Computed values

- H2(ads) on Ir(111) precovered with cyclopentadienyl (Cp) groups at 1.2 per nm², simulation cell of 1.61 nm² in the surface plane: optB88-vdW//rev-vdW-DF2 (remark: the same calculation in rev-vdW-DF2 missed its lab check on clean surfaces; the clean surface's cell may differ in width) change in adsorption energy from the clean surface (positive if weaker) -0.05 eV
- SiH3N(CH3)2* on Co/Si-terminated CoSi(100) precovered with 4.3 PF3/nm², simulation cell of 1.17 nm² in the surface plane: rev-vdW-DF2 (remark: this method missed its lab check on clean surfaces; an adsorbed state may be short-lived; it may split as it lands) change in adsorption energy from the clean surface (positive if weaker) 0.85 eV
- SiH2I adsorbed on Ni/Si-terminated NiSi(111) precovered with 1.3 iPr-amd per nm², 1.54 nm² cell, iPr-amd: N,N'-diisopropylacetamidinate: r2SCAN+rVV10//rev-vdW-DF2 (remark: the same calculation in rev-vdW-DF2 missed its lab check on clean surfaces; the clean surface's cell may differ in width) change in adsorption energy from the clean surface (positive if weaker) 0.13 eV
- Al(CH3)3 adsorbed on Ru(10-15) precovered with 1.8 acac per nm², 1.69 nm² cell, acac: acetylacetonate: RPBE//rev-vdW-DF2 (remark: the same calculation in rev-vdW-DF2 missed its lab check on clean surfaces; an adsorbed state may be short-lived; it may split as it lands; the clean surface's cell may differ in width) change in adsorption energy from the clean surface (positive if weaker) 0.37 eV
- Rh(acac)(cod) adsorbed on Rh(211) precovered with 7.9 NH per nm², 1.78 nm² cell, acac: acetylacetonate, cod: 1,5-cyclooctadiene: r2SCAN+rVV10//rev-vdW-DF2 (remark: the same calculation in rev-vdW-DF2 missed its lab check on clean surfaces; the slab's lower magnetic state isn't used; it binds differently on the clean surface) change in adsorption energy from the clean surface (positive if weaker) 2.63 eV
- H2O on Mo(321) precovered with 1.2 ethylbenzene molecules per nm², 1.67 nm² cell, PhEt: ethylbenzene: rev-vdW-DF2 (remark: this method missed its lab check on clean surfaces; the clean surface's cell may differ in width) change in adsorption energy from the clean surface (positive if weaker) 0.02 eV
- Si2Cl6* on Mo3Si(110) (Si-terminated) with 5.2 I per nm² pre-adsorbed, simulation cell of 1.35 nm² in the surface plane: optB88-vdW//rev-vdW-DF2 (remark: the same calculation in rev-vdW-DF2 missed its lab check on clean surfaces; it binds differently on the clean surface) change in adsorption energy from the clean surface (positive if weaker) -0.08 eV
- Co(tmeda) adsorbed on Al/Co-terminated CoAl(110) precovered with 5.5 AlCl per nm², 0.91 nm² cell, tmeda: tetramethylethylenediamine: rev-vdW-DF2 (remark: this method missed its lab check on clean surfaces; an adsorbed state may be short-lived; it binds differently on the clean surface) change in adsorption energy from the clean surface (positive if weaker) 0.73 eV
- Al(CH3)2* on RuAl(100) (Al-terminated) with 14.9 F per nm² pre-adsorbed, simulation cell of 1.07 nm² in the surface plane: RPBE//rev-vdW-DF2 (remark: the same calculation in rev-vdW-DF2 missed its lab check on clean surfaces; the surface itself rearranges; it binds differently on the clean surface) change in adsorption energy from the clean surface (positive if weaker) -1.79 eV
- TaI5 adsorbed on Si-terminated TaSi2(10-12) precovered with 13.8 H per nm², 1.53 nm² cell: r2SCAN+rVV10//rev-vdW-DF2 (remark: the same calculation in rev-vdW-DF2 missed its lab check on clean surfaces; an adsorbed state may be short-lived; the clean surface was searched harder than the layer; it binds differently on the clean surface) change in adsorption energy from the clean surface (positive if weaker) 1.55 eV
- Ta(CH3)3Cl2 adsorbed on Al-terminated Al3Ta(110) precovered with 5.0 C2H5 per nm², 1.4 nm² cell: rev-vdW-DF2 (remark: this method missed its lab check on clean surfaces; it binds differently on the clean surface) change in adsorption energy from the clean surface (positive if weaker) 0.14 eV
- H2 adsorbed on the I-precovered (6.0 nm⁻²), Al/Sc-terminated Al3Sc(111) surface, simulation cell of 1.16 nm² in the surface plane: RPBE//rev-vdW-DF2 (remark: the same calculation in rev-vdW-DF2 missed its lab check on clean surfaces; it binds differently on the clean surface) change in adsorption energy from the clean surface (positive if weaker) 0.09 eV
- SiH2Cl2* on CoSi2(111) (Si-terminated) with 5.4 Co per nm² pre-adsorbed, simulation cell of 1.12 nm² in the surface plane: rev-vdW-DF2 (remark: this method missed its lab check on clean surfaces; an adsorbed state may be short-lived; it may split as it lands; it binds differently on the clean surface) change in adsorption energy from the clean surface (positive if weaker) -2.05 eV